AgIn (Pm) (-1.6% biaxial strain in the (001) plane) was studied in LDA, where its DOS within ~0.2 eV of E$_{F}$ equals 0.290 states/eV per atom.

Within LDA, Co$_{3}$NiSi$_{4}$ (R3) (in the Co$_{3}$PdSi$_{4}$ lattice) is found to have a DOS within ~0.2 eV of E$_{F}$ of 0.417 states/eV per atom.

GeSiN$_{2}$O (Cc) (under biaxial strain of +1% in the (001) plane) was studied in HSE06@PBE, where its theoretical energy gap equals 5.26 eV.

Within HSE06@PBE, a sheet of InGaSe2 (+1% biaxial strain in its plane) is found to have a theoretical energy gap of 2.29 eV.